DFT results

Task: estimate the r2SCAN+D3(BJ)+SOC result for HfMoS3Te (P3m1) (at 4 GPa).
Answer: near-Fermi-level density of states (DOS, window half-width ≈ 0.2 eV) 0.543 states/eV per atom

Task: estimate the HSEsol result for intermetallic MgIr<sub>2</sub>Al<sub>3</sub> (P4/mmm).
Answer: near-Fermi-level density of states (DOS, window half-width ≈ 0.2 eV) 0.238 states/eV per atom

Task: estimate the DFT-LDA result for Sc2RhPd (P4/mmm).
Answer: near-Fermi-level density of states (DOS, window half-width ≈ 0.2 eV) 0.557 states/eV per atom and mean carrier speed at the Fermi energy 5.034 10⁵ m/s

Task: estimate the DFT (PBEsol) result for intermetallic TaRuNiCu (Pmmm) (biaxially strained by -2.4% in the (001) plane, cell otherwise fixed).
Answer: near-Fermi-level density of states (DOS, window half-width ≈ 0.2 eV) 0.182 states/eV per atom, mean carrier speed at the Fermi energy 4.279 10⁵ m/s, total energy per atom referenced to zero strain 29.89 meV atom⁻¹ and average in-plane stress (tensile positive) -16.32 GPa

Q: What does HSE06 hybrid DFT give for the nickel aluminum silicide Ni<sub>5</sub>Al<sub>4</sub>Si (P4/mmm)?
A: The near-Fermi-level density of states (DOS, window half-width ≈ 0.2 eV) is 0.266 states/eV per atom.

Task: estimate the rVV10 result for SnReS<sub>3</sub>Se (P3m1).
Answer: near-Fermi-level density of states (DOS, window half-width ≈ 0.2 eV) 0.441 states/eV per atom, elastic tensor component C<sub>11</sub> 129.5 GPa, elastic tensor component C<sub>12</sub> 79.57 GPa, elastic tensor component C<sub>13</sub> 13.34 GPa, elastic tensor component C<sub>33</sub> 53.33 GPa and elastic tensor component C<sub>44</sub> -16.31 GPa

Task: estimate the r2SCAN meta-GGA result for Nb<sub>4</sub>B<sub>2</sub>SnTe (P-6m2).
Answer: near-Fermi-level density of states (DOS, window half-width ≈ 0.2 eV) 0.378 states/eV per atom

Q: What does r2SCAN meta-GGA give for YCdSi (P-62m)?
A: The near-Fermi-level density of states (DOS, window half-width ≈ 0.2 eV) is 0.728 states/eV per atom.

Task: estimate the HISS result for the copper bismuth sulfide Cu<sub>3</sub>BiS<sub>4</sub> (I-42m).
Answer: near-Fermi-level density of states (DOS, window half-width ≈ 0.2 eV) 0.238 states/eV per atom

Task: estimate the r2SCAN meta-GGA result for the terbium boride Tb<sub>2</sub>B (R-3m).
Answer: near-Fermi-level density of states (DOS, window half-width ≈ 0.2 eV) 1.520 states/eV per atom, mean carrier speed at the Fermi energy 1.541 10⁵ m/s, spin polarization near the Fermi level -26.63 % and largest atomic spin magnetic moment 6.036 Bohr magnetons

Task: estimate the AM05 result for ordered Hf<sub>0.5</sub>Zr<sub>0.5</sub>W<sub>2</sub> (F-43m).
Answer: near-Fermi-level density of states (DOS, window half-width ≈ 0.2 eV) 0.430 states/eV per atom

Q: What does r2SCAN-L give for intermetallic MoCu (Amm2) (with the lattice vectors of MoAg)?
A: The near-Fermi-level density of states (DOS, window half-width ≈ 0.2 eV) is 0.737 states/eV per atom.

Task: estimate the LDA (VWN) result for Sc2C (P63mc).
Answer: near-Fermi-level density of states (DOS, window half-width ≈ 0.2 eV) 0.904 states/eV per atom

Q: What does WC give for intermetallic Ti<sub>2</sub>Cu<sub>3</sub> (C2/m) (with the lattice vectors of Ti<sub>2</sub>Pd<sub>3</sub>)?
A: The near-Fermi-level density of states (DOS, window half-width ≈ 0.2 eV) is 1.190 states/eV per atom.

Task: estimate the DFT (PBEsol) result for Ga3AlN2As2 (R3m).
Answer: near-Fermi-level density of states (DOS, window half-width ≈ 0.2 eV) 0.144 states/eV per atom

Task: estimate the HSE06+D3(BJ) result for HfSnSe2Te2 (P-3m1) (-3.6% uniaxial strain along [0001]).
Answer: near-Fermi-level density of states (DOS, window half-width ≈ 0.2 eV) 0.124 states/eV per atom

Task: estimate the PBEsol+SOC result for Sc<sub>4</sub>Zr<sub>2</sub>Cr<sub>2</sub>ON (I4/mmm).
Answer: near-Fermi-level density of states (DOS, window half-width ≈ 0.2 eV) 0.913 states/eV per atom, largest atomic spin magnetic moment 3.027 Bohr magnetons and maximum absolute site-resolved orbital moment m<sub>orb</sub> 0.037 Bohr magnetons

Task: estimate the r2SCAN meta-GGA result for intermetallic TaMo (Fd-3m).
Answer: near-Fermi-level density of states (DOS, window half-width ≈ 0.2 eV) 0.699 states/eV per atom, mean carrier speed at the Fermi energy 6.832 10⁵ m/s, direction-averaged ω<sub>p</sub> 7.953 eV and (ρλ)_avg over directions 6.393 10⁻¹⁶ Ω m²

Task: estimate the DFT (PBEsol) result for TiAuIn2 (P4/mmm).
Answer: near-Fermi-level density of states (DOS, window half-width ≈ 0.2 eV) 0.538 states/eV per atom and mean carrier speed at the Fermi energy 4.382 10⁵ m/s

Q: What does optB86b-vdW give for intermetallic Zr<sub>2</sub>NiIn (P4/mmm) (remark: doubtful)?
A: The near-Fermi-level density of states (DOS, window half-width ≈ 0.2 eV) is 1.032 states/eV per atom.

Task: estimate the SG4 result for intermetallic TiAuZnSn (Pmmm).
Answer: near-Fermi-level density of states (DOS, window half-width ≈ 0.2 eV) 0.462 states/eV per atom and mean carrier speed at the Fermi energy 4.649 10⁵ m/s

Q: What does rSCAN give for the tantalum nickel phosphide TaNiP (P-6m2)?
A: The near-Fermi-level density of states (DOS, window half-width ≈ 0.2 eV) is 0.156 states/eV per atom and the mean carrier speed at the Fermi energy is 3.739 10⁵ m/s.

Task: estimate the DFT (PBEsol) result for intermetallic NbPd<sub>4</sub> (I4/m).
Answer: near-Fermi-level density of states (DOS, window half-width ≈ 0.2 eV) 0.782 states/eV per atom, modulus of rigidity (Hill average) 79.52 GPa, E<sub>VRH</sub> 212.7 GPa, elastic tensor component C<sub>11</sub> 304.7 GPa, elastic tensor component C<sub>12</sub> 158.1 GPa and elastic tensor component C<sub>13</sub> 187.6 GPa

Task: estimate the r2SCAN+SOC result for intermetallic Hf<sub>3</sub>AgCu<sub>2</sub> (P4/mmm).
Answer: near-Fermi-level density of states (DOS, window half-width ≈ 0.2 eV) 1.279 states/eV per atom

Q: What does DFT (PBEsol) give for ω-Zr?
A: The near-Fermi-level density of states (DOS, window half-width ≈ 0.2 eV) is 0.990 states/eV per atom, the mean carrier speed at the Fermi energy is 3.323 10⁵ m/s, the direction-averaged ω<sub>p</sub> is 4.195 eV, the ω<sub>p</sub> (basal plane) is 4.176 eV, the ω<sub>p</sub> ∥ c is 4.233 eV and the (ρλ)_avg over directions is 12.29 10⁻¹⁶ Ω m².

Task: estimate the r2SCAN meta-GGA result for the scandium iron oxide Sc<sub>3</sub>FeO (Pm-3m) (biaxially strained by -1% in the (111) plane).
Answer: near-Fermi-level density of states (DOS, window half-width ≈ 0.2 eV) 0.922 states/eV per atom, spin polarization near the Fermi level 40.02 %, largest atomic spin magnetic moment 2.851 Bohr magnetons, total energy per atom referenced to zero strain 2.163 meV atom⁻¹ and average in-plane stress (tensile positive) -2.242 GPa

Task: estimate the DFT-LDA result for the cobalt zinc silicide Co<sub>2</sub>Zn<sub>2</sub>Si (P-3m1).
Answer: near-Fermi-level density of states (DOS, window half-width ≈ 0.2 eV) 0.569 states/eV per atom

Q: What does WC give for VTaP2 (P-3m1)?
A: The near-Fermi-level density of states (DOS, window half-width ≈ 0.2 eV) is 0.546 states/eV per atom and the mean carrier speed at the Fermi energy is 2.735 10⁵ m/s.

Q: What does r2SCAN meta-GGA give for the titanium tantalum aluminum carbide TiTaAlC (P-6m2)?
A: The near-Fermi-level density of states (DOS, window half-width ≈ 0.2 eV) is 0.349 states/eV per atom and the energy difference ΔE with respect to the P63mc phase is -0.01 meV atom⁻¹.

Q: What does HSE06 hybrid DFT give for intermetallic Cu<sub>2</sub>In<sub>3</sub> (P-3m1)?
A: The near-Fermi-level density of states (DOS, window half-width ≈ 0.2 eV) is 0.311 states/eV per atom.

Q: What does r2SCAN meta-GGA give for Sc<sub>4</sub>NO<sub>3</sub> (Pm-3m)?
A: The near-Fermi-level density of states (DOS, window half-width ≈ 0.2 eV) is 0.318 states/eV per atom.

Task: estimate the WC result for intermetallic PtCo<sub>2</sub> (Cmcm).
Answer: near-Fermi-level density of states (DOS, window half-width ≈ 0.2 eV) 1.008 states/eV per atom, spin polarization near the Fermi level -69.32 % and largest atomic spin magnetic moment 1.824 Bohr magnetons